Relaxed structures from a DFT study of these cases:
- B on Si's site with added H near the interface of Si4O5N2 on Si(001)
- B on Si's site near the interface of Si4O5N2 on Si(001)

They can include metastable forms and reference structures, such as a clean host or a free molecule. Learned potentials proposed many of the starting structures, and made any amorphous part.

A periodic cell (BH7N22O54Si153), relaxed in r2SCAN:
237
Lattice="11.5491 0 0 0 11.5491 0 -0.5436 -0.5228 28.8671" pbc="T T T"
O 10.911 7.298 0.154
O 3.305 11.329 0.32
O 0.398 11.358 0.298
Si 10.303 11.424 0.5
Si 9.302 3.849 0.564
O 5.149 6.031 0.59
Si 4.574 7.544 0.649
Si 4.948 11.259 0.622
Si 2.195 3.564 0.651
Si 5.193 3.289 0.824
Si 9.468 7.456 0.999
Si 2.274 7.595 1.017
Si 1.848 11.358 1.12
Si 9.563 1.796 1.811
O 5.558 8.081 1.833
Si 5.47 5.242 2.036
Si 1.794 5.532 2.025
Si 9.554 9.586 1.962
Si 5.485 1.463 2.134
Si 1.838 1.834 2.233
Si 9.38 5.523 2.224
Si 5.536 9.671 2.285
Si 1.819 9.431 2.381
Si 7.583 1.727 3.265
Si 11.353 1.865 3.415
Si 7.391 5.609 3.417
Si 11.402 5.565 3.432
Si 7.617 9.659 3.392
Si 3.65 5.565 3.51
Si 11.338 9.463 3.519
Si 3.697 1.73 3.633
Si 3.69 9.574 3.742
Si 7.495 3.655 4.74
Si 7.496 7.615 4.708
Si 7.582 -0.06 4.823
Si 11.353 7.506 4.819
Si 11.36 11.456 4.792
Si 3.699 3.691 4.923
Si 11.374 3.708 4.867
Si 3.698 7.521 4.879
Si 3.641 11.455 5.058
Si 9.402 7.541 6.144
Si 9.472 -0.097 6.204
Si 1.744 3.688 6.245
Si 5.644 3.676 6.227
Si 9.409 3.705 6.175
Si 1.734 7.543 6.193
Si 5.64 7.564 6.192
Si 5.658 11.434 6.23
Si 1.667 -0.105 6.263
Si 9.413 5.638 7.549
Si 1.706 9.483 7.545
Si 9.438 9.488 7.522
Si 1.722 1.789 7.628
Si 5.629 1.771 7.611
Si 9.444 1.799 7.59
Si 1.743 5.636 7.584
Si 5.647 5.634 7.561
Si 5.616 9.49 7.563
Si 3.682 1.76 8.938
Si 3.696 5.642 8.924
Si 11.35 5.641 8.931
Si 3.646 9.505 8.883
Si 7.533 9.502 8.929
Si 11.353 9.494 8.913
Si 7.531 1.765 8.98
Si 11.358 1.787 8.973
Si 7.529 5.641 8.964
Si -0.18 -0.156 10.328
Si 3.657 -0.161 10.303
Si -0.182 3.709 10.303
Si 3.688 3.689 10.273
Si 7.514 3.7 10.304
Si -0.176 7.595 10.281
Si 3.657 7.604 10.265
Si 7.525 7.594 10.297
Si 7.518 -0.16 10.364
Si 1.768 3.666 11.634
Si 9.436 3.668 11.64
Si 9.461 7.618 11.639
Si 5.576 7.674 11.629
Si 1.758 -0.167 11.703
Si 5.547 -0.161 11.707
Si 9.464 -0.158 11.72
Si 5.589 3.716 11.665
Si 1.744 7.566 11.664
Si 9.476 5.641 12.87
Si 5.52 5.732 12.897
Si 5.549 1.779 13.04
Si 1.754 5.587 12.962
Si 1.737 1.769 13.063
Si 9.448 1.779 13.07
Si 1.802 9.465 13.096
Si 9.467 9.48 13.115
Si 5.585 9.511 13.162
Si 7.513 5.809 14.078
Si -0.206 5.441 14.256
Si 3.659 5.707 14.349
Si 7.481 1.747 14.387
Si -0.126 9.366 14.448
Si -0.183 1.737 14.462
Si 3.651 1.847 14.453
Si 7.555 9.619 14.53
Si 3.671 9.41 14.593
Si 7.319 3.879 15.299
Si 0.056 7.297 15.606
Si 7.522 7.569 15.656
Si -0.181 -0.238 15.795
Si 3.724 -0.091 15.795
Si 3.565 3.845 15.776
Si -0.241 3.648 15.867
Si 7.63 -0.007 16.046
Si 3.507 7.426 16.012
Si 9.07 3.872 16.745
Si 5.598 4.452 16.8
Si 9.566 7.083 16.752
B 1.651 6.852 16.896
Si 1.744 0.204 17.005
Si 5.691 6.812 16.966
H 1.724 1.702 17.058
Si 1.69 4.588 17.093
Si 5.581 -0.027 17.267
N 9.293 5.45 17.417
Si 9.689 -0.049 17.464
O 8.309 2.779 17.789
O 5.366 10.105 18.144
H 0.175 7.749 18.234
O 1.193 7.787 18.176
O 6.03 3.953 18.348
N 5.654 1.335 18.415
N 9.983 7.628 18.437
O 9.519 10.207 18.447
O 10.234 1.109 18.527
O 6.234 6.943 18.528
Si 6.898 2.603 18.596
O 1.968 3.822 18.559
Si 9.738 5.982 18.948
Si 1.848 -0.051 19.325
O 3.373 8.64 19.378
Si 9.425 8.922 19.421
O 11.148 5.38 19.471
Si 4.419 9.911 19.463
N 3.562 -0.133 19.592
Si 1.797 8.366 19.667
Si 4.545 1.297 19.772
N 1.058 1.501 19.917
Si 7.134 7.032 19.868
Si 10.88 1.329 20.016
Si 1.94 3.06 19.995
N 7.822 8.632 19.95
N 1.183 9.968 20.029
O 7.394 2.308 20.103
N 8.508 5.927 20.106
N 3.495 2.514 20.536
O 1.361 7.084 20.63
O 5.396 9.614 20.719
O 7.53 -0.332 20.754
Si 0.456 5.664 20.826
O 10.375 9.029 20.785
O 10.631 -0.002 20.898
O 10.156 2.5 20.88
O 1.35 4.28 21.005
H 6.176 6.822 20.952
Si 7.002 9.705 20.999
Si 7.042 1.158 21.212
Si -0.09 10.197 21.182
N 5.361 1.124 21.333
Si 9.019 5.638 21.722
N 10.757 5.869 22.025
H 2.877 0.535 22.068
Si 3.876 1.608 22.052
Si 9.252 2.658 22.243
O 8.624 4.145 22.2
O 8.011 1.615 22.425
O 8.099 6.681 22.549
O 7.297 9.243 22.537
O 0.572 10.376 22.658
Si 7.222 7.81 23.296
O 5.634 7.423 23.359
O 10.167 2.45 23.55
O 3.954 2.049 23.623
Si 10.962 6.167 23.718
H 1.22 4.694 23.754
O 10.806 7.753 24.065
Si 1.02 10.901 24.158
H 7.069 4.391 24.33
N 0.864 5.466 24.303
O 3.226 8.099 24.328
O 2.526 -0.058 24.363
O 9.642 5.541 24.446
O 0.059 0.566 24.606
Si 4.705 7.518 24.684
Si 3.592 1.054 24.903
Si 10.491 1.679 24.931
N 7.833 7.763 24.898
N 0.881 9.496 25.119
N 7.106 4.965 25.161
Si 8.382 6.098 25.307
Si 10.908 8.766 25.338
O 4.924 0.288 25.413
O 4.597 6.035 25.372
O 9.79 9.926 25.424
Si 2.198 8.512 25.537
O 9.217 0.932 25.597
N 5.378 8.629 25.812
O 11.011 2.798 25.963
Si 1.349 5.557 25.962
Si 7.06 8.844 26.021
N 7.274 10.566 26.014
O 3.034 1.968 26.117
Si 5.732 5.154 26.165
O 1.807 7.087 26.206
Si 8.903 11.027 26.239
O 2.477 4.48 26.392
O 2.961 9.388 26.648
Si 5.935 -0.068 26.651
O 10.884 7.925 26.714
N 5.099 3.682 26.791
N 8.869 6.171 26.931
Si 3.404 3.297 27.01
N 0.003 5.264 27.002
Si 4.456 9.111 27.169
O 6.494 1.31 27.3
Si -0.396 3.623 27.341
O 6.294 6.046 27.411
Si 10.458 6.521 27.418
O 7.457 8.393 27.537
O 9.228 11.019 27.831
Si 6.079 2.763 27.929
Si 7.627 6.808 27.941
N 5.1 10.549 27.875
O 0.721 2.84 28.196
O 4.376 7.895 28.214
O 9.882 3.598 28.305
O 7.429 3.46 28.48
H 1.208 7.315 28.529
N 3.189 2.991 28.724

A periodic cell (BH7N22O54Si153), relaxed in r2SCAN:
237
Lattice="11.5491 0 0 0 11.5491 0 -0.5436 -0.5228 28.8671" pbc="T T T"
O 10.912 7.293 0.152
O 3.304 11.327 0.32
O 0.398 11.356 0.298
Si 10.303 11.422 0.5
Si 9.302 3.845 0.56
O 5.151 6.03 0.59
Si 4.574 7.541 0.65
Si 4.947 11.257 0.623
Si 2.195 3.564 0.653
Si 5.192 3.287 0.824
Si 9.47 7.452 0.998
Si 2.274 7.594 1.016
Si 1.848 11.356 1.121
Si 9.562 1.794 1.811
O 5.557 8.079 1.834
Si 5.47 5.24 2.037
Si 1.794 5.53 2.026
Si 9.553 9.583 1.961
Si 5.484 1.462 2.135
Si 1.838 1.832 2.234
Si 9.382 5.519 2.223
Si 5.534 9.669 2.287
Si 1.818 9.429 2.381
Si 7.582 1.725 3.265
Si 11.352 1.863 3.415
Si 7.391 5.606 3.416
Si 11.402 5.563 3.433
Si 7.616 9.656 3.393
Si 3.65 5.564 3.511
Si 11.337 9.46 3.519
Si 3.696 1.728 3.635
Si 3.689 9.572 3.743
Si 7.493 3.653 4.741
Si 7.495 7.612 4.708
Si 7.579 -0.062 4.824
Si 11.351 7.504 4.819
Si 11.358 11.454 4.792
Si 3.697 3.689 4.923
Si 11.373 3.706 4.867
Si 3.696 7.518 4.88
Si 3.639 11.453 5.059
Si 9.401 7.538 6.145
Si 9.47 -0.099 6.204
Si 1.741 3.686 6.246
Si 5.641 3.675 6.228
Si 9.408 3.703 6.175
Si 1.731 7.54 6.194
Si 5.638 7.561 6.193
Si 5.655 11.433 6.232
Si 1.664 -0.107 6.264
Si 1.702 9.481 7.546
Si 9.435 9.485 7.522
Si 1.718 1.787 7.629
Si 5.624 1.77 7.613
Si 9.443 1.797 7.59
Si 1.739 5.634 7.586
Si 5.643 5.632 7.562
Si 9.411 5.635 7.55
Si 5.612 9.488 7.564
Si 3.676 1.759 8.941
Si 3.692 5.64 8.926
Si 11.347 5.639 8.934
Si 3.641 9.503 8.884
Si 7.53 9.5 8.928
Si 11.349 9.492 8.915
Si 7.529 1.764 8.978
Si 11.354 1.785 8.975
Si 7.526 5.639 8.963
Si -0.184 -0.158 10.33
Si 3.649 -0.164 10.306
Si -0.186 3.707 10.306
Si 3.68 3.688 10.277
Si 7.511 3.698 10.304
Si -0.18 7.592 10.283
Si 3.651 7.603 10.267
Si 7.522 7.592 10.296
Si 7.513 -0.161 10.36
Si 1.761 3.665 11.644
Si 9.432 3.667 11.642
Si 9.456 7.616 11.641
Si 5.572 7.672 11.627
Si 1.75 -0.17 11.71
Si 5.544 -0.161 11.702
Si 9.457 -0.157 11.718
Si 5.586 3.711 11.662
Si 1.739 7.565 11.669
Si 9.477 5.64 12.875
Si 5.509 5.726 12.892
Si 5.541 1.775 13.039
Si 1.749 5.588 12.972
Si 1.731 1.766 13.072
Si 9.442 1.777 13.071
Si 1.795 9.461 13.105
Si 9.462 9.481 13.113
Si 5.577 9.513 13.155
Si 7.504 5.8 14.069
Si -0.211 5.452 14.274
Si 7.473 1.742 14.386
Si 3.658 5.704 14.353
Si -0.193 1.739 14.467
Si 3.649 1.843 14.459
Si -0.141 9.363 14.455
Si 7.548 9.624 14.523
Si 3.673 9.403 14.593
Si 7.302 3.874 15.296
Si 0.058 7.308 15.635
Si 7.477 7.57 15.64
Si -0.183 -0.238 15.797
Si 3.725 -0.1 15.797
Si 3.55 3.842 15.781
Si -0.238 3.649 15.875
Si 3.493 7.423 16.006
Si 7.621 -0.01 16.051
Si 9.061 3.856 16.731
Si 9.521 7.043 16.673
Si 5.585 4.45 16.801
Si 1.746 0.203 17.002
H 1.726 1.702 17.047
Si 5.665 6.81 16.962
B 1.631 6.935 16.997
Si 1.689 4.607 17.114
Si 5.575 -0.034 17.281
N 9.259 5.449 17.413
Si 9.687 -0.047 17.461
O 8.304 2.774 17.787
O 1.292 7.764 18.165
O 5.376 10.108 18.175
O 6.031 3.957 18.349
H 11.004 7.791 18.343
N 5.648 1.339 18.417
O 9.516 10.197 18.445
O 10.223 1.099 18.538
O 6.23 6.949 18.52
N 9.981 7.635 18.453
Si 6.891 2.602 18.596
O 1.97 3.797 18.559
Si 9.718 5.931 18.945
Si 1.845 -0.067 19.318
O 3.405 8.637 19.449
O 11.135 5.377 19.463
Si 9.39 8.968 19.471
Si 4.419 9.914 19.493
N 3.558 -0.13 19.597
Si 1.805 8.327 19.593
Si 4.538 1.299 19.775
N 1.056 1.488 19.918
Si 7.106 7.028 19.87
Si 10.883 1.316 20.022
Si 1.934 3.05 19.998
N 7.802 8.631 19.96
N 1.178 9.95 19.993
O 7.395 2.309 20.1
N 8.497 5.939 20.099
N 3.491 2.512 20.546
O 1.351 7.079 20.627
O 7.544 -0.329 20.761
Si 0.461 5.672 20.817
O 10.37 9.029 20.794
O 5.399 9.642 20.756
O 10.639 -0.017 20.902
O 10.156 2.489 20.884
O 1.333 4.273 20.998
H 6.153 6.814 20.955
Si 6.997 9.719 21.021
Si 7.043 1.163 21.212
Si -0.06 10.187 21.169
N 5.363 1.125 21.333
Si 9.02 5.644 21.722
N 10.753 5.872 22.016
H 2.885 0.526 22.075
Si 3.877 1.604 22.057
Si 9.251 2.66 22.242
O 8.621 4.147 22.183
O 8.006 1.623 22.428
O 8.093 6.688 22.538
O 7.314 9.248 22.55
O 0.599 10.363 22.646
Si 7.224 7.812 23.302
O 5.637 7.431 23.358
O 3.956 2.047 23.627
O 10.161 2.461 23.554
H 1.225 4.701 23.741
Si 10.961 6.168 23.71
O 10.804 7.752 24.061
Si 1.025 10.895 24.148
H 7.069 4.384 24.33
N 0.86 5.464 24.297
O 3.228 8.099 24.328
O 2.527 -0.06 24.368
O 9.638 5.541 24.435
O 0.053 0.559 24.579
Si 4.706 7.519 24.683
Si 3.593 1.052 24.907
Si 10.493 1.675 24.924
N 7.835 7.759 24.902
N 0.881 9.494 25.116
N 7.106 4.961 25.159
Si 8.382 6.093 25.307
Si 10.909 8.763 25.336
O 4.926 0.285 25.415
O 4.599 6.034 25.367
O 9.79 9.922 25.424
Si 2.198 8.509 25.536
O 9.221 0.929 25.594
N 5.379 8.628 25.814
O 11.024 2.786 25.961
Si 1.347 5.553 25.956
Si 7.061 8.842 26.024
N 7.276 10.564 26.016
O 3.036 1.964 26.121
Si 5.732 5.152 26.163
O 1.806 7.082 26.201
Si 8.905 11.025 26.239
O 2.477 4.476 26.386
O 2.96 9.383 26.649
Si 5.936 -0.071 26.653
O 10.884 7.92 26.71
N 5.098 3.68 26.791
N 8.87 6.165 26.93
Si 3.403 3.295 27.01
N 0.001 5.258 26.996
Si 4.455 9.108 27.17
O 6.495 1.308 27.301
Si -0.394 3.616 27.337
O 6.294 6.044 27.408
Si 10.459 6.516 27.416
O 7.46 8.389 27.538
O 9.23 11.018 27.831
Si 6.078 2.761 27.93
Si 7.628 6.803 27.94
N 5.1 10.547 27.876
O 0.719 2.839 28.199
O 4.378 7.893 28.215
O 9.878 3.589 28.294
O 7.426 3.46 28.482
H 1.21 7.313 28.528
N 3.188 2.993 28.724

A periodic cell (BH7N22O54Si153), relaxed in r2SCAN:
237
Lattice="11.5491 0 0 0 11.5491 0 -0.5436 -0.5228 28.8671" pbc="T T T"
O 10.913 7.289 0.148
O 3.305 11.324 0.322
O 0.4 11.353 0.299
Si 10.305 11.418 0.498
Si 9.3 3.839 0.555
O 5.15 6.025 0.591
Si 4.947 11.25 0.627
Si 2.192 3.563 0.661
Si 4.572 7.536 0.652
Si 5.188 3.284 0.826
Si 9.472 7.447 0.996
Si 2.273 7.59 1.015
Si 1.848 11.354 1.122
Si 9.562 1.79 1.808
O 5.555 8.073 1.837
Si 5.472 5.236 2.037
Si 1.794 5.529 2.028
Si 9.555 9.578 1.957
Si 5.484 1.458 2.135
Si 1.839 1.829 2.237
Si 9.386 5.513 2.218
Si 5.535 9.663 2.289
Si 1.819 9.425 2.38
Si 7.583 1.723 3.262
Si 11.352 1.861 3.412
Si 7.396 5.603 3.411
Si 11.402 5.561 3.431
Si 7.618 9.653 3.389
Si 3.652 5.563 3.51
Si 11.338 9.458 3.515
Si 3.698 1.726 3.636
Si 3.689 9.569 3.743
Si 7.496 3.652 4.736
Si 7.499 7.609 4.703
Si 7.582 -0.064 4.818
Si 11.352 7.502 4.815
Si 11.36 11.452 4.786
Si 3.699 3.688 4.921
Si 11.375 3.705 4.863
Si 3.698 7.516 4.879
Si 3.641 11.45 5.058
Si 9.404 7.537 6.14
Si 9.474 -0.1 6.197
Si 1.744 3.686 6.241
Si 5.645 3.675 6.222
Si 9.411 3.704 6.169
Si 1.733 7.538 6.19
Si 5.642 7.56 6.188
Si 5.66 11.432 6.227
Si 1.665 -0.108 6.259
Si 9.415 5.635 7.545
Si 1.704 9.48 7.54
Si 9.439 9.486 7.514
Si 1.721 1.786 7.621
Si 5.63 1.771 7.605
Si 9.448 1.797 7.581
Si 1.741 5.633 7.582
Si 5.649 5.632 7.558
Si 5.618 9.487 7.557
Si 3.68 1.76 8.928
Si 3.696 5.642 8.919
Si 11.35 5.64 8.93
Si 3.646 9.503 8.874
Si 7.537 9.501 8.92
Si 11.351 9.492 8.909
Si 7.536 1.766 8.967
Si 11.359 1.786 8.967
Si 7.532 5.64 8.959
Si -0.182 -0.155 10.32
Si 3.655 -0.162 10.291
Si 7.521 -0.156 10.347
Si -0.181 3.706 10.3
Si 3.684 3.687 10.265
Si 7.522 3.698 10.295
Si -0.179 7.595 10.279
Si 3.657 7.605 10.258
Si 7.532 7.594 10.29
Si 1.767 3.669 11.634
Si 5.593 3.708 11.643
Si 9.44 3.667 11.641
Si 9.462 7.619 11.643
Si 5.58 7.679 11.613
Si 1.756 -0.17 11.692
Si 5.551 -0.159 11.683
Si 9.46 -0.155 11.709
Si 1.743 7.574 11.658
Si 9.486 5.638 12.875
Si 5.536 5.724 12.861
Si 5.55 1.774 13.021
Si 1.753 5.597 12.958
Si 1.735 1.764 13.053
Si 9.44 1.775 13.068
Si 1.797 9.471 13.094
Si 5.592 9.523 13.14
Si 9.461 9.491 13.109
Si 7.511 5.802 14.064
Si -0.196 5.487 14.278
Si 3.683 5.737 14.308
Si 7.469 1.731 14.385
Si 3.654 1.832 14.435
Si -0.137 9.377 14.442
Si -0.185 1.723 14.451
Si 7.548 9.621 14.522
Si 3.686 9.425 14.567
Si 7.303 3.867 15.281
Si 0.036 7.346 15.648
Si 7.526 7.562 15.63
Si 3.564 3.858 15.711
Si -0.19 -0.237 15.802
Si 3.73 -0.094 15.8
Si -0.274 3.633 15.846
Si 3.545 7.447 15.965
Si 7.613 -0.013 16.058
Si 9.04 3.874 16.747
Si 5.591 4.476 16.779
Si 9.542 7.101 16.766
Si 1.649 4.709 16.901
B 1.668 7.042 16.938
Si 1.745 0.213 16.995
H 1.726 1.712 17.042
Si 5.705 6.838 16.95
Si 5.567 -0.044 17.303
N 9.264 5.442 17.396
Si 9.673 -0.05 17.47
O 8.268 2.793 17.8
O 1.41 7.774 18.122
O 5.349 10.105 18.197
O 5.964 3.944 18.34
N 5.63 1.331 18.447
N 9.799 7.623 18.43
O 10.218 1.118 18.53
H 3.227 3.836 18.481
O 6.237 6.964 18.515
O 9.478 10.226 18.463
Si 6.863 2.61 18.613
O 2.262 3.764 18.576
Si 9.677 5.993 18.934
Si 1.84 -0.086 19.308
O 11.092 5.373 19.444
Si 9.389 8.924 19.421
O 3.406 8.636 19.526
Si 4.417 9.905 19.536
N 3.544 -0.136 19.629
Si 1.793 8.326 19.573
Si 4.543 1.265 19.818
N 1.039 1.504 19.906
Si 7.114 7.054 19.875
Si 10.855 1.32 20.021
N 7.794 8.652 19.999
N 1.162 9.952 19.971
O 7.363 2.331 20.122
Si 1.933 2.99 20.104
N 8.459 5.909 20.111
N 3.497 2.495 20.608
O 1.325 7.073 20.596
O 7.559 -0.313 20.786
Si 0.41 5.691 20.782
O 10.358 9.024 20.775
O 5.406 9.681 20.795
O 10.646 -0.01 20.903
O 10.14 2.492 20.891
O 1.297 4.27 20.938
H 6.136 6.835 20.942
Si 7.012 9.731 21.052
Si 7.051 1.168 21.234
Si -0.081 10.17 21.15
N 5.37 1.108 21.368
Si 8.994 5.638 21.717
N 10.736 5.862 22.011
H 2.901 0.498 22.107
Si 3.896 1.572 22.108
O 8.611 4.148 22.217
Si 9.249 2.669 22.261
O 8.005 1.633 22.452
O 8.091 6.69 22.553
O 7.312 9.268 22.59
O 0.597 10.349 22.628
Si 7.225 7.816 23.311
O 5.637 7.428 23.364
O 10.176 2.46 23.558
O 3.956 2.034 23.666
H 1.202 4.683 23.747
Si 10.95 6.162 23.702
O 10.794 7.748 24.048
Si 1.018 10.875 24.134
H 7.062 4.385 24.327
N 0.853 5.461 24.292
O 3.227 8.093 24.33
O 2.519 -0.075 24.377
O 9.639 5.536 24.446
O 0.049 0.541 24.566
Si 4.706 7.514 24.686
Si 3.581 1.028 24.937
Si 10.499 1.663 24.924
N 7.832 7.752 24.914
N 0.876 9.479 25.108
N 7.102 4.953 25.162
Si 8.377 6.086 25.31
Si 10.902 8.752 25.327
O 4.917 0.264 25.431
O 4.595 6.029 25.37
O 9.788 9.915 25.423
Si 2.194 8.499 25.536
O 9.222 0.922 25.593
N 5.376 8.622 25.82
O 11.043 2.765 25.963
Si 1.341 5.543 25.951
Si 7.058 8.834 26.032
N 7.276 10.556 26.024
O 3.026 1.942 26.148
Si 5.727 5.145 26.164
O 1.804 7.071 26.201
Si 8.905 11.018 26.238
O 2.468 4.461 26.377
Si 5.937 -0.082 26.664
O 10.88 7.904 26.699
O 2.953 9.375 26.651
N 5.091 3.672 26.791
N 8.864 6.153 26.934
Si 3.396 3.288 27.016
N -0.002 5.247 26.995
Si 4.449 9.102 27.172
O 6.492 1.301 27.306
Si -0.395 3.604 27.336
O 6.289 6.035 27.411
Si 10.454 6.505 27.412
O 7.455 8.381 27.548
O 9.234 11.014 27.829
Si 6.072 2.755 27.931
Si 7.624 6.794 27.944
N 5.099 10.537 27.884
O 0.713 2.834 28.212
O 4.372 7.887 28.218
O 9.866 3.571 28.277
O 7.417 3.457 28.487
H 1.209 7.307 28.526
N 3.183 2.995 28.731

A periodic cell (BH7N22O54Si153), relaxed in r2SCAN:
237
Lattice="11.5491 0 0 0 11.5491 0 -0.5436 -0.5228 28.8671" pbc="T T T"
O 10.912 7.293 0.155
O 3.303 11.325 0.324
O 0.399 11.354 0.301
Si 10.304 11.419 0.505
Si 9.298 3.84 0.556
O 5.148 6.028 0.591
Si 4.946 11.257 0.629
Si 2.19 3.563 0.663
Si 4.571 7.54 0.654
Si 5.183 3.285 0.826
Si 9.472 7.45 1.006
Si 2.273 7.59 1.021
Si 1.847 11.354 1.126
Si 9.563 1.792 1.812
O 5.56 8.078 1.833
Si 5.47 5.237 2.037
Si 1.796 5.528 2.034
Si 9.556 9.581 1.966
Si 5.483 1.461 2.139
Si 1.839 1.829 2.24
Si 9.387 5.512 2.221
Si 5.538 9.667 2.289
Si 1.819 9.426 2.385
Si 7.584 1.722 3.267
Si 11.353 1.86 3.417
Si 7.396 5.6 3.414
Si 11.404 5.559 3.436
Si 7.619 9.653 3.395
Si 3.654 5.561 3.515
Si 11.341 9.457 3.522
Si 3.698 1.725 3.64
Si 3.692 9.568 3.744
Si 7.498 3.65 4.741
Si 7.501 7.607 4.707
Si 7.584 -0.065 4.824
Si 11.355 7.5 4.821
Si 11.363 11.451 4.792
Si 3.702 3.686 4.927
Si 11.378 3.702 4.869
Si 3.701 7.516 4.882
Si 3.644 11.449 5.062
Si 9.407 7.534 6.146
Si 9.477 -0.104 6.203
Si 1.747 3.683 6.247
Si 5.648 3.672 6.229
Si 9.414 3.7 6.175
Si 1.737 7.536 6.195
Si 5.645 7.557 6.193
Si 5.662 11.429 6.232
Si 1.668 -0.11 6.264
Si 1.709 9.477 7.546
Si 9.444 9.482 7.521
Si 1.725 1.783 7.629
Si 5.634 1.766 7.612
Si 9.452 1.792 7.587
Si 1.746 5.631 7.587
Si 5.652 5.629 7.563
Si 9.419 5.632 7.551
Si 5.622 9.484 7.563
Si 3.685 1.755 8.937
Si 3.7 5.637 8.925
Si 11.355 5.637 8.935
Si 3.651 9.499 8.881
Si 7.541 9.496 8.926
Si 11.358 9.488 8.917
Si 7.542 1.759 8.975
Si 11.362 1.782 8.975
Si 7.536 5.635 8.964
Si -0.174 -0.16 10.33
Si 3.66 -0.168 10.3
Si -0.176 3.703 10.306
Si 3.69 3.683 10.272
Si 7.529 3.692 10.299
Si -0.171 7.59 10.286
Si 3.662 7.6 10.264
Si 7.536 7.589 10.295
Si 7.529 -0.164 10.357
Si 1.773 3.662 11.64
Si 5.601 3.701 11.648
Si 9.444 3.67 11.646
Si 9.466 7.615 11.646
Si 5.585 7.666 11.62
Si 1.764 -0.172 11.706
Si 5.558 -0.167 11.692
Si 9.469 -0.162 11.722
Si 1.751 7.562 11.667
Si 9.491 5.642 12.884
Si 5.539 5.713 12.871
Si 5.556 1.768 13.028
Si 1.756 5.584 12.967
Si 1.746 1.762 13.069
Si 9.456 1.776 13.069
Si 1.802 9.461 13.1
Si 5.598 9.511 13.145
Si 9.476 9.48 13.122
Si 7.514 5.804 14.074
Si -0.194 5.471 14.281
Si 3.688 5.676 14.318
Si 7.483 1.745 14.377
Si -0.177 1.74 14.463
Si 3.669 1.84 14.453
Si -0.122 9.352 14.463
Si 7.555 9.615 14.529
Si 3.692 9.398 14.571
Si 7.325 3.872 15.294
Si 0.074 7.31 15.666
Si 7.54 7.563 15.653
Si -0.184 -0.24 15.793
Si 3.739 -0.109 15.789
Si 3.582 3.838 15.778
Si -0.224 3.652 15.863
Si 3.54 7.399 15.945
Si 7.636 -0.002 16.04
Si 9.083 3.866 16.732
Si 5.615 4.465 16.802
Si 9.568 7.089 16.763
B 1.697 6.902 16.947
Si 1.753 0.207 16.982
H 1.748 1.704 17.05
Si 5.703 6.827 16.95
Si 1.707 4.602 17.086
Si 5.591 0.002 17.267
N 9.264 5.439 17.4
Si 9.687 -0.047 17.465
O 8.312 2.776 17.784
O 1.495 7.739 18.126
O 5.399 10.146 18.206
N 5.642 1.369 18.415
O 6.045 3.98 18.36
N 9.813 7.618 18.435
O 10.228 1.111 18.532
O 9.486 10.225 18.46
Si 6.908 2.625 18.598
O 1.974 3.814 18.552
O 6.083 7.036 18.584
Si 9.662 5.989 18.938
Si 1.836 -0.047 19.295
H 4.004 7.842 19.253
Si 9.397 8.923 19.412
O 11.065 5.369 19.473
O 3.47 8.616 19.527
Si 4.499 10.043 19.546
N 3.55 -0.098 19.615
Si 1.667 8.3 19.58
Si 4.537 1.359 19.773
N 1.052 1.494 19.91
Si 7.091 7.069 19.883
Si 10.875 1.318 20.018
Si 1.916 3.066 19.987
N 7.797 8.66 19.997
N 1.212 9.935 19.986
O 7.398 2.32 20.105
N 8.428 5.92 20.106
N 3.474 2.541 20.55
O 1.3 7.072 20.622
O 7.546 -0.303 20.798
Si 0.39 5.652 20.808
O 10.386 9.015 20.759
O 5.414 9.684 20.812
O 10.659 -0.027 20.885
O 10.146 2.474 20.9
O 1.299 4.276 20.988
H 6.137 6.869 20.976
Si 7.037 9.737 21.068
Si 7.038 1.188 21.227
Si -0.067 10.167 21.158
N 5.353 1.159 21.327
Si 8.975 5.64 21.714
N 10.713 5.867 22.021
H 2.875 0.541 22.067
Si 3.863 1.622 22.059
O 8.603 4.145 22.199
Si 9.243 2.665 22.258
O 7.988 1.641 22.453
O 8.075 6.687 22.558
O 7.323 9.266 22.599
O 0.611 10.345 22.627
Si 7.22 7.815 23.325
O 5.628 7.445 23.366
O 3.944 2.05 23.631
O 10.156 2.466 23.565
H 1.191 4.689 23.742
Si 10.935 6.163 23.712
O 10.784 7.751 24.057
Si 1.02 10.883 24.136
H 7.067 4.37 24.349
N 0.841 5.463 24.292
O 3.221 8.101 24.33
O 2.521 -0.065 24.361
O 9.626 5.536 24.456
O 0.042 0.544 24.554
Si 4.7 7.523 24.694
Si 3.584 1.047 24.909
Si 10.495 1.667 24.926
N 7.823 7.753 24.924
N 0.871 9.486 25.108
N 7.094 4.957 25.171
Si 8.37 6.088 25.324
Si 10.897 8.757 25.334
O 4.919 0.282 25.413
O 4.592 6.038 25.374
O 9.782 9.918 25.427
Si 2.187 8.504 25.537
O 9.223 0.926 25.602
N 5.369 8.633 25.824
O 11.047 2.768 25.962
Si 1.334 5.546 25.951
Si 7.051 8.841 26.041
N 7.27 10.563 26.025
O 3.027 1.956 26.125
Si 5.721 5.152 26.172
O 1.798 7.075 26.197
Si 8.901 11.022 26.246
O 2.463 4.468 26.379
Si 5.929 -0.07 26.655
O 10.878 7.911 26.706
O 2.945 9.382 26.651
N 5.086 3.68 26.794
N 8.86 6.162 26.945
Si 3.392 3.292 27.012
N -0.009 5.251 26.996
Si 4.441 9.113 27.176
O 6.487 1.311 27.299
Si -0.399 3.607 27.337
O 6.285 6.047 27.416
Si 10.452 6.51 27.42
O 7.448 8.389 27.556
O 9.229 11.013 27.836
Si 6.067 2.761 27.933
N 5.089 10.551 27.878
Si 7.619 6.802 27.955
O 0.707 2.838 28.216
O 4.364 7.896 28.219
O 9.857 3.569 28.269
O 7.412 3.461 28.493
H 1.209 7.303 28.531
N 3.179 2.992 28.726
